Calculated properties

Task: estimate the DFT (r2SCAN) result for Sr₂C₁₂HF [P3m1, trigonal] (remark: the magnetic order is undecided).
Answer: net magnetization 0.04 μ_B/atom

Q: What does DFT (r2SCAN) give for Sc₄SiSe₃ [I4/mmm, tetragonal]?
A: The net magnetization is 0.00 μ_B/atom.

Q: What does DFT (r2SCAN) give for Zr₅Mo [C2/m, monoclinic]?
A: The net magnetization is 0.00 μ_B/atom.

Task: estimate the r²SCANh result for SrLaNiO₄ [I4mm, tetragonal] (remark: the magnetic order is undecided).
Answer: net magnetization 0.00 μ_B/atom

Q: What does HSE06+D3 give for Ga₅As₅H₅I₂BrCl₂ [P3m1, trigonal]?
A: The net magnetization is 0.00 μ_B/atom.

Q: What does DFT (r2SCAN) give for RuPtAl2 [P4/mmm]?
A: The net magnetization is 0.00 μ_B/atom.

Task: estimate the DFT (PBEsol) result for Li₄C₄Sb [P2₁/m, monoclinic].
Answer: net magnetization 0.00 μ_B/atom

Q: What does hybrid DFT (HSE06) give for Ga3Al5O12 [Pm]?
A: The net magnetization is 0.00 μ_B/atom.

Q: What does DFT (r2SCAN) give for Gd₃O₃N [R3m, rhombohedral]?
A: The net magnetization is 0.00 μ_B/atom.

Task: estimate the HSEsol result for CsBiHgS3 [Cmcm].
Answer: net magnetization 0.00 μ_B/atom

Task: estimate the r²SCAN+rVV10 result for In₂GeO₂N₂ [Imma, orthorhombic].
Answer: net magnetization 0.00 μ_B/atom

Task: estimate the DFT (r2SCAN) result for EuDy₂Ta₂WN₆ [Cmcm, orthorhombic] (remark: 4f moments left out; the magnetic order is undecided).
Answer: net magnetization 0.58 μ_B/atom